Calculated properties

## La4PSe2S in I4/mmm
LDA results
remark: doubtful: it includes the strain energy of another functional's geometry
alloy formation enthalpy from the I4/mmm parent compounds La4PSe3 and La4PS3: 12.56 meV per atom